Relaxed structures from a DFT study of these cases:
- a 2-atom Bi cluster on θ-TaN(0001), with a full layer of NH in the places of the next N
- a single Bi adatom on θ-TaN(0001), with a full layer of NH in the places of the next N
- a 3-atom Bi cluster on θ-TaN(0001), with a full layer of NH in the places of the next N
- a 4-atom Bi cluster on θ-TaN(0001), with a full layer of NH in the places of the next N

They can include metastable forms and reference structures, such as a clean host or a free molecule. Learned potentials proposed many of the starting structures, and made any amorphous part.

A slab (Bi3H12N48Ta48, net moment 1.1 μB), relaxed in RPBE with the first 36 atoms held:
111
Lattice="10.1499 0 0 -5.0749 8.79 0 0 0 29.4" pbc="T T F"
Ta 0 0 2
Ta 5.075 0 2
Ta 2.537 1.465 2
Ta 7.612 1.465 2
Ta 0 2.93 2
Ta 5.075 2.93 2
Ta -2.538 4.395 2
Ta 2.537 4.395 2
Ta 0 5.86 2
Ta 5.075 5.86 2
Ta -2.538 7.325 2
Ta 2.537 7.325 2
N 3.383 0 3.44
N 8.458 0 3.44
N 0.846 1.465 3.44
N 5.921 1.465 3.44
N -1.692 2.93 3.44
N 3.383 2.93 3.44
N 0.846 4.395 3.44
N 5.921 4.395 3.44
N -1.692 5.86 3.44
N 3.383 5.86 3.44
N -4.229 7.325 3.44
N 0.846 7.325 3.44
Ta 0 0 4.88
Ta 5.075 0 4.88
Ta 2.537 1.465 4.88
Ta 7.612 1.465 4.88
Ta 0 2.93 4.88
Ta 5.075 2.93 4.88
Ta -2.538 4.395 4.88
Ta 2.537 4.395 4.88
Ta 0 5.86 4.88
Ta 5.075 5.86 4.88
Ta -2.538 7.325 4.88
Ta 2.537 7.325 4.88
N 3.383 0 6.335
N 8.458 0 6.335
N 0.846 1.465 6.335
N 5.92 1.465 6.335
N -1.692 2.93 6.335
N 3.383 2.93 6.335
N 0.846 4.395 6.336
N 5.92 4.395 6.335
N -1.692 5.86 6.335
N 3.383 5.86 6.335
N -4.229 7.325 6.335
N 0.845 7.325 6.335
Ta 0 0 7.814
Ta 5.075 0 7.814
Ta 2.537 1.465 7.814
Ta 7.612 1.465 7.814
Ta 0 2.93 7.815
Ta 5.075 2.93 7.815
Ta -2.538 4.395 7.814
Ta 2.537 4.395 7.814
Ta -0.001 5.86 7.814
Ta 5.075 5.86 7.814
Ta -2.538 7.325 7.814
Ta 2.537 7.325 7.814
N 3.382 0 9.24
N 8.458 0 9.24
N 0.846 1.465 9.24
N 5.921 1.465 9.24
N -1.692 2.93 9.24
N 3.383 2.93 9.24
N 0.846 4.395 9.24
N 5.921 4.395 9.24
N -1.693 5.86 9.24
N 3.383 5.86 9.24
N -4.229 7.325 9.24
N 0.846 7.325 9.239
Ta 0 0.001 10.723
Ta 5.074 0 10.725
Ta 2.538 1.466 10.726
Ta 7.612 1.465 10.726
Ta 0 2.931 10.725
Ta 5.075 2.929 10.725
Ta -2.537 4.394 10.726
Ta 2.537 4.395 10.726
Ta -0.001 5.86 10.725
Ta 5.075 5.86 10.724
Ta -2.538 7.325 10.725
Ta 2.536 7.325 10.725
N 3.384 -0.001 11.982
N 8.459 -0.001 11.98
N 0.845 1.465 11.981
N 5.92 1.464 11.982
N -1.691 2.929 11.982
N 3.384 2.931 11.982
N 0.845 4.396 11.982
N 5.92 4.395 11.98
N -1.691 5.861 11.982
N 3.383 5.861 11.98
N 0.844 7.325 11.981
N 5.919 7.325 11.979
H 0.846 1.455 12.998
H 5.922 1.463 13
H 3.382 2.931 13
H 8.457 2.929 13
H 0.848 4.397 13
H 5.921 4.405 12.998
H -1.698 5.863 13
H 3.39 5.871 12.998
H 0.851 7.325 12.999
H 5.91 7.325 12.997
H -1.698 8.787 13
H 3.39 8.779 12.998
Bi -0.011 0.065 16.455
Bi 5.076 5.798 16.457
Bi 5.306 7.329 18.91

A slab (Bi4H12N48Ta48, net moment 0.1 μB), relaxed in PBEsol with the first 36 atoms held:
112
Lattice="10.1499 0 0 -5.0749 8.79 0 0 0 29.4" pbc="T T F"
Ta 0 0 2
Ta 5.075 0 2
Ta 2.537 1.465 2
Ta 7.612 1.465 2
Ta 0 2.93 2
Ta 5.075 2.93 2
Ta -2.538 4.395 2
Ta 2.537 4.395 2
Ta 0 5.86 2
Ta 5.075 5.86 2
Ta -2.538 7.325 2
Ta 2.537 7.325 2
N 3.383 0 3.44
N 8.458 0 3.44
N 0.846 1.465 3.44
N 5.921 1.465 3.44
N -1.692 2.93 3.44
N 3.383 2.93 3.44
N 0.846 4.395 3.44
N 5.921 4.395 3.44
N -1.692 5.86 3.44
N 3.383 5.86 3.44
N -4.229 7.325 3.44
N 0.846 7.325 3.44
Ta 0 0 4.88
Ta 5.075 0 4.88
Ta 2.537 1.465 4.88
Ta 7.612 1.465 4.88
Ta 0 2.93 4.88
Ta 5.075 2.93 4.88
Ta -2.538 4.395 4.88
Ta 2.537 4.395 4.88
Ta 0 5.86 4.88
Ta 5.075 5.86 4.88
Ta -2.538 7.325 4.88
Ta 2.537 7.325 4.88
N 3.383 0 6.309
N 0.847 1.464 6.308
N 5.919 1.464 6.308
N -1.692 2.93 6.306
N 3.382 2.93 6.309
N 0.847 4.396 6.308
N 5.919 4.395 6.308
N -1.691 5.862 6.308
N 3.383 5.86 6.309
N -4.229 7.325 6.309
N 0.846 7.326 6.309
N 3.383 8.789 6.308
Ta 0 0 7.758
Ta 5.075 -0.001 7.759
Ta 2.538 1.464 7.76
Ta 7.612 1.464 7.756
Ta 0.001 2.929 7.756
Ta 5.074 2.93 7.757
Ta -2.538 4.396 7.755
Ta 2.538 4.394 7.759
Ta 0 5.86 7.757
Ta 5.074 5.861 7.758
Ta -2.538 7.326 7.758
Ta 2.537 7.324 7.76
N 3.383 0 9.159
N 8.458 0.001 9.156
N 0.845 1.466 9.156
N 5.921 1.466 9.152
N -1.692 2.931 9.154
N 3.382 2.929 9.157
N 0.845 4.395 9.152
N 5.922 4.395 9.153
N -1.693 5.859 9.153
N 3.383 5.86 9.159
N -4.229 7.324 9.156
N 0.847 7.325 9.157
Ta -0.003 0.004 10.616
Ta 2.537 1.464 10.622
Ta 7.611 1.465 10.606
Ta 0.001 2.931 10.606
Ta 5.08 2.929 10.611
Ta -2.539 4.396 10.606
Ta 2.538 4.391 10.621
Ta -0.002 5.855 10.611
Ta 5.078 5.864 10.617
Ta -2.543 7.324 10.617
Ta 2.538 7.325 10.622
Ta 0.003 8.787 10.621
N 8.462 0.003 11.84
N 0.841 1.463 11.84
N 5.914 1.465 11.832
N -1.693 2.931 11.823
N 3.386 2.929 11.842
N 0.849 4.401 11.832
N 5.908 4.392 11.831
N -1.683 5.869 11.83
N 3.384 5.857 11.845
N -4.229 7.325 11.843
N 0.845 7.322 11.842
N -1.69 8.788 11.845
H 8.473 0.067 12.866
H 0.779 1.486 12.866
H 5.928 1.514 12.865
H -1.686 2.92 12.855
H 3.41 2.932 12.864
H 0.799 4.413 12.865
H 5.948 4.363 12.863
H -1.678 5.82 12.863
H 3.387 5.851 12.867
H -4.22 7.307 12.868
H 0.83 7.302 12.864
H -1.686 8.781 12.867
Bi -0.969 1.715 15.395
Bi 6.353 2.478 15.38
Bi -0.253 4.555 15.379
Bi 7.071 5.315 15.414

A slab (Bi4H12N48Ta48), relaxed in PBEsol with the first 36 atoms held:
112
Lattice="10.1499 0 0 -5.0749 8.79 0 0 0 29.4" pbc="T T F"
Ta 0 0 2
Ta 5.075 0 2
Ta 2.537 1.465 2
Ta 7.612 1.465 2
Ta 0 2.93 2
Ta 5.075 2.93 2
Ta -2.538 4.395 2
Ta 2.537 4.395 2
Ta 0 5.86 2
Ta 5.075 5.86 2
Ta -2.538 7.325 2
Ta 2.537 7.325 2
N 3.383 0 3.44
N 8.458 0 3.44
N 0.846 1.465 3.44
N 5.921 1.465 3.44
N -1.692 2.93 3.44
N 3.383 2.93 3.44
N 0.846 4.395 3.44
N 5.921 4.395 3.44
N -1.692 5.86 3.44
N 3.383 5.86 3.44
N -4.229 7.325 3.44
N 0.846 7.325 3.44
Ta 0 0 4.88
Ta 5.075 0 4.88
Ta 2.537 1.465 4.88
Ta 7.612 1.465 4.88
Ta 0 2.93 4.88
Ta 5.075 2.93 4.88
Ta -2.538 4.395 4.88
Ta 2.537 4.395 4.88
Ta 0 5.86 4.88
Ta 5.075 5.86 4.88
Ta -2.538 7.325 4.88
Ta 2.537 7.325 4.88
N 3.383 -0.001 6.309
N 0.846 1.464 6.307
N 5.919 1.465 6.308
N 3.384 2.93 6.309
N 8.457 2.93 6.307
N 0.846 4.396 6.307
N 5.92 4.395 6.309
N -1.692 5.861 6.309
N 3.384 5.861 6.309
N -4.229 7.324 6.309
N 0.846 7.326 6.309
N 3.382 8.789 6.308
Ta 5.074 0 7.76
Ta 2.538 1.465 7.757
Ta 7.611 1.465 7.756
Ta 0 2.931 7.754
Ta 5.074 2.93 7.759
Ta -2.538 4.396 7.757
Ta 2.538 4.395 7.758
Ta 0 5.861 7.757
Ta 5.074 5.86 7.76
Ta -2.538 7.325 7.759
Ta 2.537 7.325 7.759
Ta -5.075 8.789 7.756
N 3.382 -0.001 9.158
N 8.459 0.001 9.153
N 0.845 1.466 9.152
N 5.921 1.465 9.156
N -1.691 2.93 9.152
N 3.382 2.93 9.154
N 0.845 4.394 9.152
N 5.921 4.394 9.158
N -1.691 5.859 9.154
N 3.384 5.86 9.159
N -4.23 7.326 9.157
N 0.845 7.326 9.159
Ta -0.001 0.001 10.608
Ta 5.073 0 10.62
Ta 2.537 1.468 10.611
Ta 7.613 1.465 10.607
Ta 0 2.931 10.604
Ta 5.076 2.929 10.621
Ta -2.535 4.397 10.61
Ta 2.538 4.392 10.614
Ta -0.003 5.859 10.614
Ta 5.076 5.858 10.62
Ta -2.54 7.326 10.622
Ta 2.537 7.325 10.619
N 3.378 0 11.843
N 0.847 1.462 11.824
N 5.921 1.465 11.841
N 3.382 2.93 11.84
N 8.455 2.929 11.823
N 0.85 4.404 11.829
N 5.923 4.391 11.843
N -1.69 5.86 11.84
N 3.383 5.862 11.844
N -4.23 7.326 11.842
N 0.847 7.325 11.844
N 3.382 8.789 11.834
H 3.358 0.014 12.865
H 8.489 0.054 12.86
H 0.837 1.463 12.858
H 5.976 1.475 12.867
H 3.336 2.931 12.868
H 8.46 2.923 12.858
H 0.823 4.36 12.862
H 5.949 4.376 12.864
H -1.664 5.819 12.868
H 3.377 5.854 12.865
H 0.841 7.314 12.865
H -4.251 7.376 12.867
Bi 7.773 1.85 15.446
Bi 1.638 2.866 15.362
Bi -0.875 4.367 15.355
Bi 0.134 0.351 15.453

A slab (Bi4H12N48Ta48), relaxed in PBEsol with the first 36 atoms held:
112
Lattice="10.1499 0 0 -5.0749 8.79 0 0 0 29.4" pbc="T T F"
Ta 0 0 2
Ta 5.075 0 2
Ta 2.537 1.465 2
Ta 7.612 1.465 2
Ta 0 2.93 2
Ta 5.075 2.93 2
Ta -2.538 4.395 2
Ta 2.537 4.395 2
Ta 0 5.86 2
Ta 5.075 5.86 2
Ta -2.538 7.325 2
Ta 2.537 7.325 2
N 3.383 0 3.44
N 8.458 0 3.44
N 0.846 1.465 3.44
N 5.921 1.465 3.44
N -1.692 2.93 3.44
N 3.383 2.93 3.44
N 0.846 4.395 3.44
N 5.921 4.395 3.44
N -1.692 5.86 3.44
N 3.383 5.86 3.44
N -4.229 7.325 3.44
N 0.846 7.325 3.44
Ta 0 0 4.88
Ta 5.075 0 4.88
Ta 2.537 1.465 4.88
Ta 7.612 1.465 4.88
Ta 0 2.93 4.88
Ta 5.075 2.93 4.88
Ta -2.538 4.395 4.88
Ta 2.537 4.395 4.88
Ta 0 5.86 4.88
Ta 5.075 5.86 4.88
Ta -2.538 7.325 4.88
Ta 2.537 7.325 4.88
N 3.383 0 6.308
N 8.458 0 6.308
N 0.846 1.465 6.308
N 5.921 1.465 6.307
N -1.692 2.931 6.308
N 3.383 2.93 6.308
N 0.846 4.395 6.308
N 5.921 4.396 6.308
N -1.692 5.86 6.308
N 3.383 5.86 6.308
N -4.229 7.325 6.308
N 0.846 7.325 6.308
Ta 0 0 7.758
Ta 5.074 0 7.757
Ta 2.537 1.465 7.758
Ta 7.613 1.465 7.757
Ta 0 2.93 7.759
Ta 5.074 2.93 7.757
Ta -2.537 4.395 7.758
Ta 2.537 4.395 7.758
Ta 0 5.86 7.758
Ta 5.075 5.86 7.758
Ta -2.538 7.325 7.758
Ta 2.537 7.325 7.758
N 3.383 0.001 9.156
N 8.458 0 9.156
N 0.846 1.465 9.158
N 5.921 1.465 9.154
N -1.692 2.93 9.157
N 3.383 2.93 9.156
N 0.846 4.395 9.158
N 5.921 4.395 9.156
N -1.692 5.86 9.158
N 3.383 5.86 9.158
N -4.229 7.325 9.158
N 0.846 7.325 9.156
Ta 0 0 10.614
Ta 5.075 0 10.608
Ta 2.537 1.465 10.615
Ta 7.612 1.465 10.608
Ta -0.001 2.93 10.614
Ta 5.075 2.93 10.608
Ta -2.538 4.395 10.616
Ta 2.537 4.395 10.613
Ta 0 5.86 10.613
Ta 5.075 5.86 10.613
Ta -2.538 7.325 10.613
Ta 2.537 7.325 10.615
N 3.384 -0.001 11.843
N 8.458 0.001 11.844
N 0.845 1.465 11.846
N 5.92 1.465 11.833
N 3.384 2.931 11.843
N 8.457 2.929 11.844
N 0.846 4.395 11.844
N 5.919 4.395 11.843
N -1.691 5.862 11.845
N 3.384 5.859 11.845
N -4.229 7.325 11.844
N 0.845 7.325 11.844
H 8.454 0.032 12.867
H 0.849 1.466 12.867
H 5.919 1.469 12.858
H 3.416 2.944 12.867
H 8.447 2.893 12.867
H 0.847 4.396 12.865
H 5.893 4.376 12.867
H -1.69 5.864 12.866
H 3.386 5.856 12.866
H -4.229 7.324 12.865
H 0.821 7.347 12.867
H -1.66 8.779 12.866
Bi 6.773 0.05 15.414
Bi 4.164 1.479 15.411
Bi 6.708 3.022 15.427
Bi 5.873 1.507 17.857

A slab (Bi4H12N48Ta48), relaxed in PBEsol with the first 36 atoms held:
112
Lattice="10.1499 0 0 -5.0749 8.79 0 0 0 29.4" pbc="T T F"
Ta 0 0 2
Ta 5.075 0 2
Ta 2.537 1.465 2
Ta 7.612 1.465 2
Ta 0 2.93 2
Ta 5.075 2.93 2
Ta -2.538 4.395 2
Ta 2.537 4.395 2
Ta 0 5.86 2
Ta 5.075 5.86 2
Ta -2.538 7.325 2
Ta 2.537 7.325 2
N 3.383 0 3.44
N 8.458 0 3.44
N 0.846 1.465 3.44
N 5.921 1.465 3.44
N -1.692 2.93 3.44
N 3.383 2.93 3.44
N 0.846 4.395 3.44
N 5.921 4.395 3.44
N -1.692 5.86 3.44
N 3.383 5.86 3.44
N -4.229 7.325 3.44
N 0.846 7.325 3.44
Ta 0 0 4.88
Ta 5.075 0 4.88
Ta 2.537 1.465 4.88
Ta 7.612 1.465 4.88
Ta 0 2.93 4.88
Ta 5.075 2.93 4.88
Ta -2.538 4.395 4.88
Ta 2.537 4.395 4.88
Ta 0 5.86 4.88
Ta 5.075 5.86 4.88
Ta -2.538 7.325 4.88
Ta 2.537 7.325 4.88
N 3.383 0 6.308
N 8.458 0 6.308
N 0.845 1.465 6.308
N 5.921 1.465 6.308
N -1.692 2.93 6.308
N 3.383 2.93 6.308
N 0.845 4.395 6.308
N 5.921 4.395 6.308
N -1.692 5.86 6.308
N 3.383 5.86 6.308
N -4.229 7.325 6.308
N 0.846 7.325 6.308
Ta 0 0 7.758
Ta 5.075 0 7.758
Ta 2.537 1.465 7.758
Ta 7.612 1.465 7.758
Ta 0 2.93 7.758
Ta 5.075 2.93 7.758
Ta -2.538 4.395 7.758
Ta 2.537 4.395 7.758
Ta 0 5.86 7.758
Ta 5.075 5.86 7.758
Ta -2.538 7.324 7.758
Ta 2.537 7.325 7.758
N 3.383 0 9.156
N 8.458 0 9.156
N 0.846 1.465 9.156
N 5.92 1.465 9.156
N -1.692 2.93 9.156
N 3.383 2.93 9.156
N 0.846 4.395 9.156
N 5.92 4.395 9.156
N -1.692 5.86 9.156
N 3.383 5.86 9.156
N -4.229 7.325 9.156
N 0.846 7.326 9.156
Ta 0 -0.001 10.613
Ta 5.074 0 10.613
Ta 2.537 1.465 10.613
Ta 7.612 1.465 10.611
Ta 0 2.93 10.613
Ta 5.075 2.929 10.613
Ta -2.538 4.394 10.613
Ta 2.537 4.395 10.611
Ta -0.001 5.86 10.613
Ta 5.074 5.86 10.613
Ta -2.538 7.324 10.611
Ta 2.538 7.325 10.613
N 8.458 0.001 11.843
N 0.844 1.466 11.844
N 5.924 1.466 11.839
N -1.692 2.931 11.843
N 3.382 2.933 11.839
N 0.846 4.396 11.843
N 5.922 4.398 11.844
N -1.691 5.861 11.843
N 3.384 5.86 11.843
N -4.229 7.326 11.843
N 0.847 7.324 11.844
N -1.693 8.788 11.839
H 3.384 0.003 12.864
H 8.452 0.009 12.864
H 0.842 1.468 12.868
H 5.923 1.468 12.864
H 3.385 2.934 12.864
H 8.452 2.929 12.864
H 0.856 4.394 12.864
H 5.925 4.404 12.868
H -1.69 5.873 12.864
H 3.385 5.854 12.864
H -4.219 7.333 12.864
H 0.851 7.323 12.868
Bi 2.514 1.469 15.44
Bi 5.088 2.952 15.439
Bi 0.01 8.771 15.439
Bi 4.229 1.467 17.876

A slab (Bi4H12N48Ta48), relaxed in PBEsol with the first 36 atoms held:
112
Lattice="10.1499 0 0 -5.0749 8.79 0 0 0 29.4" pbc="T T F"
Ta 0 0 2
Ta 5.075 0 2
Ta 2.537 1.465 2
Ta 7.612 1.465 2
Ta 0 2.93 2
Ta 5.075 2.93 2
Ta -2.538 4.395 2
Ta 2.537 4.395 2
Ta 0 5.86 2
Ta 5.075 5.86 2
Ta -2.538 7.325 2
Ta 2.537 7.325 2
N 3.383 0 3.44
N 8.458 0 3.44
N 0.846 1.465 3.44
N 5.921 1.465 3.44
N -1.692 2.93 3.44
N 3.383 2.93 3.44
N 0.846 4.395 3.44
N 5.921 4.395 3.44
N -1.692 5.86 3.44
N 3.383 5.86 3.44
N -4.229 7.325 3.44
N 0.846 7.325 3.44
Ta 0 0 4.88
Ta 5.075 0 4.88
Ta 2.537 1.465 4.88
Ta 7.612 1.465 4.88
Ta 0 2.93 4.88
Ta 5.075 2.93 4.88
Ta -2.538 4.395 4.88
Ta 2.537 4.395 4.88
Ta 0 5.86 4.88
Ta 5.075 5.86 4.88
Ta -2.538 7.325 4.88
Ta 2.537 7.325 4.88
N 3.383 -0.001 6.309
N 8.458 0.001 6.309
N 0.846 1.464 6.308
N 5.92 1.465 6.309
N 3.384 2.929 6.308
N 8.457 2.93 6.308
N 0.845 4.395 6.307
N 5.92 4.395 6.309
N -1.693 5.86 6.308
N 3.384 5.861 6.308
N -4.229 7.325 6.309
N 0.845 7.326 6.308
Ta 5.074 0 7.759
Ta 10.149 0 7.759
Ta 2.537 1.464 7.757
Ta 7.611 1.465 7.759
Ta -0.001 2.929 7.756
Ta 5.075 2.93 7.758
Ta -2.538 4.395 7.758
Ta 2.538 4.395 7.756
Ta -0.001 5.861 7.756
Ta 5.075 5.86 7.759
Ta -2.538 7.325 7.759
Ta 2.537 7.326 7.757
N 8.458 0.001 9.157
N 0.845 1.466 9.152
N 5.921 1.465 9.159
N -1.691 2.93 9.156
N 3.382 2.931 9.153
N 0.846 4.395 9.154
N 5.919 4.395 9.156
N -1.691 5.86 9.155
N 3.382 5.858 9.154
N -4.229 7.325 9.159
N 0.846 7.324 9.153
N -1.692 8.789 9.157
Ta 10.146 0.002 10.62
Ta 2.534 1.469 10.614
Ta 7.612 1.465 10.62
Ta 0 2.929 10.606
Ta 5.076 2.935 10.617
Ta -2.535 4.395 10.615
Ta 2.539 4.394 10.606
Ta -0.001 5.862 10.606
Ta 5.076 5.857 10.618
Ta -2.538 7.324 10.621
Ta 2.535 7.322 10.611
Ta -0.003 8.789 10.62
N 3.382 0.002 11.843
N 0.849 1.459 11.833
N 5.919 1.465 11.845
N -1.692 2.936 11.839
N 3.387 2.919 11.832
N 0.846 4.396 11.824
N 5.92 4.393 11.842
N -1.693 5.856 11.838
N 3.383 5.869 11.832
N 0.85 7.329 11.833
N 5.917 7.326 11.845
N 3.382 8.789 11.842
H 3.374 0.017 12.864
H 0.864 1.495 12.867
H 5.914 1.468 12.866
H 3.349 2.94 12.864
H -1.638 2.976 12.864
H 0.835 4.401 12.854
H 5.911 4.387 12.866
H -1.65 5.812 12.867
H 3.329 5.841 12.862
H 0.883 7.284 12.864
H 5.911 7.327 12.866
H 3.375 8.767 12.864
Bi 1.039 2.35 15.441
Bi -0.708 4.69 15.393
Bi 1.666 6.419 15.382
Bi 3.411 4.081 15.463

A slab (Bi4H12N48Ta48, net moment 0.8 μB), relaxed in r2SCAN+rVV10 with the first 36 atoms held:
112
Lattice="10.1499 0 0 -5.0749 8.79 0 0 0 29.4" pbc="T T F"
Ta 0 0 2
Ta 5.075 0 2
Ta 2.537 1.465 2
Ta 7.612 1.465 2
Ta 0 2.93 2
Ta 5.075 2.93 2
Ta -2.538 4.395 2
Ta 2.537 4.395 2
Ta 0 5.86 2
Ta 5.075 5.86 2
Ta -2.538 7.325 2
Ta 2.537 7.325 2
N 3.383 0 3.44
N 8.458 0 3.44
N 0.846 1.465 3.44
N 5.921 1.465 3.44
N -1.692 2.93 3.44
N 3.383 2.93 3.44
N 0.846 4.395 3.44
N 5.921 4.395 3.44
N -1.692 5.86 3.44
N 3.383 5.86 3.44
N -4.229 7.325 3.44
N 0.846 7.325 3.44
Ta 0 0 4.88
Ta 5.075 0 4.88
Ta 2.537 1.465 4.88
Ta 7.612 1.465 4.88
Ta 0 2.93 4.88
Ta 5.075 2.93 4.88
Ta -2.538 4.395 4.88
Ta 2.537 4.395 4.88
Ta 0 5.86 4.88
Ta 5.075 5.86 4.88
Ta -2.538 7.325 4.88
Ta 2.537 7.325 4.88
N 3.383 0 6.315
N 8.458 -0.001 6.315
N 0.846 1.465 6.314
N 5.92 1.465 6.314
N -1.692 2.93 6.313
N 3.383 2.93 6.316
N 0.846 4.395 6.314
N 5.92 4.395 6.314
N -1.692 5.861 6.315
N 3.383 5.86 6.315
N -4.229 7.325 6.315
N 0.846 7.325 6.314
Ta 0 0 7.77
Ta 5.075 0 7.77
Ta 2.537 1.464 7.77
Ta 7.612 1.465 7.768
Ta 0 2.93 7.769
Ta 5.074 2.93 7.768
Ta -2.538 4.395 7.768
Ta 2.537 4.395 7.769
Ta 0 5.86 7.768
Ta 5.074 5.861 7.771
Ta -2.538 7.326 7.77
Ta 2.537 7.325 7.771
N 3.389 0 9.175
N 8.458 0.001 9.171
N 0.842 1.471 9.174
N 5.918 1.46 9.169
N -1.685 2.931 9.172
N 3.383 2.929 9.172
N 0.841 4.39 9.17
N 5.919 4.401 9.171
N -1.693 5.858 9.168
N 3.389 5.86 9.175
N 0.844 7.33 9.174
N 5.918 7.319 9.175
Ta 5.079 0.002 10.645
Ta 10.134 0.001 10.64
Ta 2.546 1.477 10.642
Ta 7.619 1.451 10.633
Ta 0 2.93 10.638
Ta 5.06 2.927 10.635
Ta -2.531 4.41 10.633
Ta 2.544 4.381 10.64
Ta -0.015 5.859 10.635
Ta 5.078 5.863 10.645
Ta -2.532 7.312 10.641
Ta 2.546 7.338 10.642
N 3.373 -0.001 11.87
N 8.461 -0.001 11.866
N 0.852 1.45 11.865
N 5.926 1.478 11.858
N 3.383 2.932 11.867
N 8.441 2.932 11.851
N 0.855 4.41 11.856
N 5.919 4.379 11.857
N -1.685 5.866 11.859
N 3.369 5.856 11.87
N -4.221 7.337 11.868
N 0.851 7.312 11.867
H 8.46 0.033 12.88
H 0.843 1.443 12.88
H 5.943 1.519 12.876
H 3.401 2.933 12.879
H 8.413 2.939 12.867
H 5.944 4.335 12.873
H 0.847 4.432 12.873
H -1.673 5.833 12.875
H 3.352 5.853 12.883
H 0.85 7.283 12.881
H -4.209 7.351 12.882
H -1.718 8.783 12.884
Bi -0.947 1.719 15.493
Bi 6.354 2.465 15.483
Bi -0.214 4.571 15.483
Bi -3.059 5.317 15.499

A slab (Bi4H12N48Ta48), relaxed in RPBE with the first 36 atoms held:
112
Lattice="10.1499 0 0 -5.0749 8.79 0 0 0 29.4" pbc="T T F"
Ta 0 0 2
Ta 5.075 0 2
Ta 2.537 1.465 2
Ta 7.612 1.465 2
Ta 0 2.93 2
Ta 5.075 2.93 2
Ta -2.538 4.395 2
Ta 2.537 4.395 2
Ta 0 5.86 2
Ta 5.075 5.86 2
Ta -2.538 7.325 2
Ta 2.537 7.325 2
N 3.383 0 3.44
N 8.458 0 3.44
N 0.846 1.465 3.44
N 5.921 1.465 3.44
N -1.692 2.93 3.44
N 3.383 2.93 3.44
N 0.846 4.395 3.44
N 5.921 4.395 3.44
N -1.692 5.86 3.44
N 3.383 5.86 3.44
N -4.229 7.325 3.44
N 0.846 7.325 3.44
Ta 0 0 4.88
Ta 5.075 0 4.88
Ta 2.537 1.465 4.88
Ta 7.612 1.465 4.88
Ta 0 2.93 4.88
Ta 5.075 2.93 4.88
Ta -2.538 4.395 4.88
Ta 2.537 4.395 4.88
Ta 0 5.86 4.88
Ta 5.075 5.86 4.88
Ta -2.538 7.325 4.88
Ta 2.537 7.325 4.88
N 3.383 0 6.336
N 0.846 1.464 6.335
N 5.92 1.465 6.336
N -1.692 2.93 6.334
N 3.383 2.93 6.336
N 0.846 4.395 6.336
N 5.92 4.395 6.335
N -1.692 5.861 6.335
N 3.383 5.86 6.336
N -4.229 7.325 6.336
N 0.846 7.325 6.336
N 3.383 8.789 6.335
Ta 0 -0.001 7.814
Ta 5.075 -0.001 7.814
Ta 2.538 1.464 7.815
Ta 7.612 1.464 7.814
Ta 0.001 2.929 7.814
Ta 5.075 2.929 7.814
Ta -2.538 4.395 7.813
Ta 2.538 4.395 7.814
Ta 0 5.86 7.814
Ta 5.075 5.86 7.815
Ta -2.537 7.325 7.815
Ta 2.538 7.324 7.815
N 3.384 -0.001 9.241
N 8.459 0.001 9.241
N 0.845 1.465 9.241
N 5.921 1.466 9.24
N -1.691 2.929 9.241
N 3.383 2.929 9.24
N 0.845 4.395 9.24
N 5.922 4.394 9.24
N -1.692 5.858 9.24
N 3.383 5.859 9.241
N -4.228 7.323 9.241
N 0.846 7.325 9.24
Ta 5.077 0 10.728
Ta 2.537 1.464 10.728
Ta 7.612 1.463 10.722
Ta 0.001 2.93 10.722
Ta 5.075 2.93 10.725
Ta -2.537 4.394 10.722
Ta 2.536 4.393 10.728
Ta 0 5.86 10.724
Ta 5.076 5.859 10.728
Ta -2.538 7.324 10.728
Ta 2.539 7.324 10.728
Ta -5.074 8.788 10.727
N 3.384 -0.001 11.982
N 8.461 0 11.98
N 0.844 1.462 11.98
N 5.921 1.466 11.978
N -1.691 2.928 11.972
N 3.384 2.93 11.98
N 0.845 4.395 11.978
N 5.92 4.393 11.978
N -1.689 5.86 11.977
N 3.383 5.859 11.982
N -4.228 7.322 11.983
N 0.846 7.325 11.98
H 8.461 0.026 12.999
H 0.821 1.474 12.999
H 5.939 1.489 12.999
H 3.394 2.931 12.998
H 8.458 2.926 12.992
H 0.816 4.392 12.998
H 5.948 4.384 12.998
H -1.695 5.833 12.998
H 3.385 5.857 13
H -4.226 7.318 13.001
H 0.839 7.315 12.997
H -1.69 8.788 13
Bi -1.019 1.778 16.229
Bi 6.243 2.525 16.178
Bi -0.276 4.668 16.225
Bi 6.983 5.417 16.248
